{"formula": "MeCHO adsorbed on α-cristobalite SiO2(101) with 2.4 OSiMe3 and 2.4 OH per nm²", "case": "coverage 0.61 per nm², intact", "xc": "HSE06-D3//r2SCAN+rVV10", "remark": "not checked against measurements; distant slab atoms move, so it may depend on the cell's size; one of several forms of this termination; at best metastable, as a reacted form is lower in r2SCAN+rVV10", "adsorption energy, defined as E(adsorbate/surface) − E(surface) − E(free adsorbate) [eV]": -0.67}
{"formula": "TiBr4 adsorbed on C49 TiSi2(021) with Si termination (a < c < b setting)", "xc": "optB88-vdW//rev-vdW-DF2", "remark": "the same calculation in rev-vdW-DF2 missed its lab check; some starts fell apart, so it may be short-lived", "energy of adsorption (negative = exothermic) [eV]": -0.66, "formation energy relative to Ti(s), HBr(g) and H2(g) [eV]": -5.82}
{"formula": "SO2-adsorbed hydroxylated m-HfO2 (-111) surface, 2.3 bridging and 2.3 terminal OH groups/nm²", "case": "not dissociated, surface concentration 0.76E14 cm-2", "xc": "HSE06-D3//r2SCAN+rVV10", "remark": "not checked against measurements", "adsorption energy, defined as E(adsorbate/surface) − E(surface) − E(free adsorbate) [eV]": -1.79}
{"formula": "chlorine adatom on the clean Cu2O (111) surface", "case": "adsorbate surface density 0.81 × 10¹⁸ m⁻²", "xc": "RPBE-D3//r2SCAN+rVV10", "remark": "not checked against measurements; a self-trapped state could be lower; the gap nearly closes, so it's sensitive to the cell and method; distant slab atoms move, so it may depend on the cell's size; the surface is metastable, as it has a lower form", "adsorption energy, defined as E(adsorbate/surface) − E(surface) − E(free adsorbate) [eV]": -3.19, "adsorption energy using one-half the total energy of free Cl2 as the zero [eV]": -1.89}
{"formula": "Ru(tmm)(CO)3 adsorbed on Ru(0001) precovered with 1.9 tmm per nm²", "case": "1.59 nm² cell, tmm: trimethylenemethane", "xc": "r2SCAN+rVV10//rev-vdW-DF2", "remark": "the same calculation in rev-vdW-DF2 missed its lab check on clean surfaces", "energy of adsorption (negative = exothermic) [eV]": -3.79}
{"formula": "HF on Si(100)-(2×1) where every dimer carries one OH on one atom and one H on the other, the OH always on the same side of the row", "case": "not dissociated, surface concentration 0.85E14 cm-2", "xc": "rev-vdW-DF2//r2SCAN+rVV10", "remark": "not checked against measurements", "adsorption energy, defined as E(adsorbate/surface) − E(surface) − E(free adsorbate) [eV]": -0.70}
{"formula": "MoOCl4 adsorbate on a bare m-WO3(001) slab", "case": "not dissociated, surface concentration 0.92E14 cm-2", "xc": "r2SCAN+rVV10", "remark": "not checked against measurements", "adsorption energy, defined as E(adsorbate/surface) − E(surface) − E(free adsorbate) [eV]": -1.21}
{"formula": "adsorption structure of COS on bare, non-hydroxylated α-Al2O3(0001)", "case": "not dissociated, surface concentration 0.73E14 cm-2", "xc": "rev-vdW-DF2//r2SCAN+rVV10", "remark": "not checked against measurements", "adsorption energy, defined as E(adsorbate/surface) − E(surface) − E(free adsorbate) [eV]": -1.37}
{"formula": "AlH3(N(CH3)3) adsorbed on Al-terminated RuAl(100) precovered with 16.7 O per nm²", "case": "1.07 nm² surface supercell", "xc": "r2SCAN+rVV10//rev-vdW-DF2", "remark": "the same calculation in rev-vdW-DF2 missed its lab check on clean surfaces; the surface itself rearranges; the layer rearranges into a lower form than its reference; an adsorbed state may be short-lived; it may split as it lands; the layer has a lower arrangement that the search missed", "energy of adsorption (negative = exothermic) [eV]": -0.39}
{"formula": "H2O adsorbed on Ru/Si-terminated CsCl-type RuSi(110)", "xc": "r2SCAN+rVV10//rev-vdW-DF2", "remark": "the same calculation in rev-vdW-DF2 missed its lab check", "energy of adsorption (negative = exothermic) [eV]": -0.56}
{"formula": "H2O adsorbate on Mo5Si3(110), Si-terminated", "xc": "rev-vdW-DF2", "remark": "this method missed its lab check", "energy of adsorption (negative = exothermic) [eV]": -0.46}
{"formula": "AlMe2(OiPr) adsorbed on bare AlN(10-10)", "case": "not dissociated, surface concentration 0.59E14 cm-2", "xc": "rev-vdW-DF2//r2SCAN+rVV10", "remark": "not checked against measurements; counts from the monomer, though the vapour can be largely dimers; at best metastable, as a reacted form is lower in r2SCAN+rVV10", "adsorption energy, defined as E(adsorbate/surface) − E(surface) − E(free adsorbate) [eV]": -3.72}
{"formula": "AlCl3/TiC(100), clean surface", "case": "not dissociated, surface concentration 0.82E14 cm-2", "xc": "r2SCAN+rVV10", "remark": "this method missed its lab check; counts from the monomer, though the vapour can be largely dimers", "adsorption energy, defined as E(adsorbate/surface) − E(surface) − E(free adsorbate) [eV]": -2.57}
{"formula": "SiCl3CH3(ads) on CoSi(100) with Co/Si termination", "xc": "RPBE//rev-vdW-DF2", "remark": "the same calculation in rev-vdW-DF2 missed its lab check; an adsorbed state has a lower form, perhaps behind a barrier", "energy of adsorption (negative = exothermic) [eV]": 0.19, "ΔEf [CH4(g)/SiH4(g)/HCl(g)/H2(g) reference] [eV]": -1.77}
{"formula": "RuCp2 adsorbed on bare Mo(110)", "case": "not dissociated, surface concentration 0.89E14 cm-2", "xc": "r2SCAN+rVV10", "remark": "this method missed its lab check; partly dissociated, with a bond stretched by over 18%", "adsorption energy, defined as E(adsorbate/surface) − E(surface) − E(free adsorbate) [eV]": -3.87}
{"formula": "PH3 adsorbed on the clean Si-Co-Si-terminated CoSi2(111) surface", "case": "not dissociated, surface concentration 0.91E14 cm-2", "xc": "rev-vdW-DF2", "remark": "not checked against measurements", "adsorption energy, defined as E(adsorbate/surface) − E(surface) − E(free adsorbate) [eV]": -1.46}
{"formula": "Al(CH3)2Cl adsorbed on Rh(211)", "xc": "RPBE//rev-vdW-DF2", "remark": "the same calculation in rev-vdW-DF2 missed its lab check; some starts fell apart, so it may be short-lived", "energy of adsorption (negative = exothermic) [eV]": -1.38, "formation energy relative to Al(s), CH4(g), HCl(g) and H2(g) [eV]": -1.13}
{"formula": "BCl3-adsorbed hydroxylated bixbyite In2O3 (111) surface, 3.4 bridging OH groups/nm²", "case": "not dissociated, surface concentration 0.56E14 cm-2", "xc": "r2SCAN+rVV10", "remark": "not checked against measurements", "adsorption energy, defined as E(adsorbate/surface) − E(surface) − E(free adsorbate) [eV]": -2.49}
{"formula": "CF2-adsorbed hydroxylated bixbyite Y2O3 (111) surface, 3.1 bridging OH groups/nm²", "case": "not dissociated, surface concentration 0.52E14 cm-2", "xc": "HSE06-D3//r2SCAN+rVV10", "remark": "not checked against measurements; at best metastable, as a reacted form is lower in r2SCAN+rVV10", "adsorption energy, defined as E(adsorbate/surface) − E(surface) − E(free adsorbate) [eV]": -2.40}
{"formula": "AlMe3 adsorbed on a free monolayer of MoSe2", "case": "coverage 0.66 per nm², intact", "xc": "ωB97M-V//r2SCAN+rVV10", "remark": "not checked against measurements; counts from the monomer, though the vapour can be largely dimers", "adsorption energy, defined as E(adsorbate/surface) − E(surface) − E(free adsorbate) [eV]": -0.63}
{"formula": "HI on beta-Si3N4 (0001) having 6.0 NH2/nm² plus 6.0 NH/nm²", "case": "not dissociated, surface concentration 0.67E14 cm-2", "xc": "ωB97M-V//r2SCAN+rVV10", "remark": "not checked against measurements; at best metastable, as a reacted form is lower in r2SCAN+rVV10", "adsorption energy, defined as E(adsorbate/surface) − E(surface) − E(free adsorbate) [eV]": -0.27}
{"formula": "CH4 adsorbed on fluorinated rutile TiO2(110) with 5.2 terminal and 5.2 bridging F per nm²", "case": "not dissociated, surface concentration 0.87E14 cm-2", "xc": "HSE06-D3//r2SCAN+rVV10", "remark": "not checked against measurements; depends on the slab's thickness; the surface is metastable, as it has a lower form", "adsorption energy, defined as E(adsorbate/surface) − E(surface) − E(free adsorbate) [eV]": -0.17}
{"formula": "H2 adsorbed on Al/Ni-terminated NiAl(110) precovered with 8.5 CH3 per nm²", "case": "0.94 nm² cell", "xc": "RPBE//rev-vdW-DF2", "remark": "the same calculation in rev-vdW-DF2 missed its lab check on clean surfaces", "energy of adsorption (negative = exothermic) [eV]": 0.01, "change in E_ads with respect to the pristine surface (positive = less strongly bound) [eV]": 0.00}
{"formula": "TiBr3 adsorbed on Al-terminated Al3Ti(110)", "xc": "optB88-vdW//rev-vdW-DF2", "remark": "the same calculation in rev-vdW-DF2 missed its lab check; the program warned about an electronic state", "energy of adsorption (negative = exothermic) [eV]": -2.71, "formation energy relative to Ti(s), HBr(g) and H2(g) [eV]": -5.69}